First-principles data

r²SCAN gives CaBiF6 (space group R-3, rhombohedral) (remark: may be too low, without LO-TO splitting) a max. phonon frequency of 529 1/cm.